Computed values

LaNb<sub>2</sub>Al<sub>4</sub> (I4/mmm), (100) surface, 14.0 Å thick film; HSE06; calculated band gap: 0.0 eV
AgCu<sub>2</sub>PS<sub>4</sub> (I-42m), Cd<sub>Cu</sub>, substitution level 1/8; r2SCAN+rVV10; calculated largest eigenvalue gap in the neighborhood of the Fermi level: 1.377 eV; calculated HOMO-LUMO energy gap ΔE<sub>HL</sub>: 0.000 eV
RuPt<sub>2</sub>Ni<sub>2</sub>Al<sub>5</sub> (P4mm), Sn<sub>Al</sub> (site 2 of 5), 4% Sn doping; SCAN; N(E) within ~0.4 eV of E<sub>F</sub>: 0.357 states/eV per atom
Ti<sub>3</sub>Ni<sub>4</sub> (R-3), Na<sub>Ni</sub> (14-fold site), substitution level 1/16; r2SCAN+rVV10; N(E) within ~0.4 eV of E<sub>F</sub>: 0.859 states/eV per atom
Ir<sub>2</sub>B<sub>3</sub> (P6<sub>3</sub>/mmc), (10-10) surface, 8.0 Å thick film; PET-OMat-S (machine-learned potential); surface formation energy: 1.6 J/m^2
IrCo<sub>2</sub>Ag (R-3m), (11-20) surface, 6.6 Å thick film; r²SCAN; surface formation energy: 1.9 J/m^2
TiHf<sub>4</sub>NbC<sub>6</sub> (P3m1), P<sub>C</sub> (site 1 of 6), substitution level 1/24; optB88-vdW (remark: doubtful: it includes the strain energy of another functional's geometry); substitutional energy: 1.1 eV
HfPt<sub>3</sub>Pd<sub>4</sub> (Immm); PBEsol; calculated band gap: 0.0 eV
Si7Ge (Cm); PBEsol; alloy formation energy referenced to the P63/mmc phases of silicon and germanium: 4.265 meV/atom
Zr<sub>5</sub>Sb<sub>3</sub> (P6<sub>3</sub>/mcm), Sb<sub>Zr</sub><sup>0</sup> (8-fold site), antimony-rich, 48 atoms/cell; r²SCAN; formation energy E<sub>f</sub>: 1.4 eV
ZrTi<sub>2</sub>Se<sub>6</sub> (C2/m), sheet, 1-layer slab; rVV10; cleaving energy: 0.4 J/m^2
K<sub>4</sub>Ta<sub>3</sub>NbO<sub>12</sub> (Im-3m); optB86b-vdW; calculated largest eigenvalue gap in the neighborhood of the Fermi level: 1.959 eV; calculated HOMO-LUMO energy gap ΔE<sub>HL</sub>: 1.959 eV
Al<sub>3</sub>GaSe<sub>2</sub>S<sub>2</sub>Te<sub>2</sub> (P1); PBEsol (remark: doubtful); direction-averaged hole mass m<sub>h</sub> (harmonic mean): 1.680 m0
Cd<sub>2</sub>HgSe<sub>3</sub> (Cm); HSE06; calculated largest eigenvalue gap in the neighborhood of the Fermi level: 0.896 eV; calculated HOMO-LUMO energy gap ΔE<sub>HL</sub>: 0.896 eV
CaY<sub>2</sub>Cu<sub>6</sub> (P6/mmm), (10-10) surface, 18.8 Å thick film; SG4 (remark: doubtful: it includes the strain energy of another functional's geometry); surface formation energy: 1.4 J/m^2
MgNi<sub>2</sub>In, (10-10) film, about 11 Å thick, orientation given in the ordered crystal's axes, with gallium in place of the outermost indium; HSE06; E<sub>vac</sub> − E<sub>F</sub>: 4.3 eV
BaAuBiSe<sub>3</sub> (P2<sub>1</sub>/m), (100) surface, 8.4 Å thick film; WC; calculated band gap: 0.0 eV
Ti2CrCN2 (Immm), (001) surface, 13.3 Å film; optB88-vdW; N(E) within ~0.2 eV of E<sub>F</sub>: 0.503 states/eV per atom; spin polarization near the Fermi level: 24.01 %; largest atomic spin magnetic moment: 2.017 Bohr magnetons
Ir<sub>2</sub>Co<sub>2</sub>PtAl<sub>5</sub> (C2/m), Pt<sub>Ir</sub><sup>0</sup>, supercell size: 30 atoms; r²SCAN; mean radial displacement of the defect's first coordination shell (positive outward): 0.015 Å; displacement d<sub>max</sub> of the most displaced host atom: 0.046 Å
PdNiF6 (R-3), (11-20) surface, 7.4 Å film; r²SCAN; ionisation energy: 8.7 eV
Rh<sub>3</sub>Ga<sub>2</sub>Al<sub>2</sub> (R-3m), (0001) surface, 20.2 Å thick film; LDA; calculated band gap: 0.0 eV
CoC<sub>4</sub>N<sub>2</sub>H<sub>8</sub>O<sub>4</sub> (C2/m), H<sub>i</sub><sup>0</sup>, 38-atom host supercell, chemical potentials taken from the elemental phases; SCAN+rVV10 (remark: doubtful: it includes the strain energy of another functional's geometry); formation energy E<sub>f</sub>: 1.1 eV
Hf<sub>3</sub>NbC<sub>2</sub>Si<sub>2</sub> (P3m1), (11-20) surface, 4.8 Å thick film; r²SCAN; E<sub>vac</sub> − E<sub>F</sub>: 3.3 eV
Co<sub>6</sub>Mg<sub>3</sub>Al<sub>2</sub>Si (Immm); WC; N(E) within ~0.4 eV of E<sub>F</sub>: 0.656 states/eV per atom
Rb<sub>2</sub>TcCl<sub>2</sub>Br<sub>4</sub> (I4/mmm); SevenNet-l3i5 (machine-learned potential); ΔE<sub>f</sub>: -1.2 eV per atom
Hf<sub>2</sub>ZrTiN<sub>2</sub> (Amm2), (010) surface, 11.2 Å thick film; PBEsol; E<sub>vac</sub> − E<sub>F</sub>: 3.6 eV
V<sub>3</sub>Mo<sub>2</sub>Pd (P4/mmm), Nb<sub>V</sub> (next to 4 Mo, 4 Pd and 6 V), substitution level 1/12; PBEsol; N(E) within ~0.4 eV of E<sub>F</sub>: 0.946 states/eV per atom
H<sub>2</sub>CuSeO<sub>5</sub> (P-1), v<sub>O</sub><sup>0</sup> (site 5 of 5), 36-atom host supercell, chemical potentials taken from the elemental phases; SevenNet-0 (machine-learned potential); formation energy E<sub>f</sub>: 0.6 eV
RbMgMnCl<sub>6</sub> (C2); r2SCAN+rVV10 (remark: doubtful); CBM effective mass: 4.75 m0
MgPb<sub>3</sub>S<sub>4</sub> (R-3m), (11-20) surface, 8.1 Å thick film; r2SCAN+rVV10+SOC (remark: doubtful: it includes the strain energy of another functional's geometry); surface formation energy: 0.4 J/m^2
CsBr, (10-10) film, about 13 Å thick, with Rb for the outermost Cs; HSE06; ionisation energy: 5.9 eV
Rh<sub>4</sub>Ni<sub>3</sub>Ge (I4/mmm); PBEsol+SOC; calculated band gap: 0.0 eV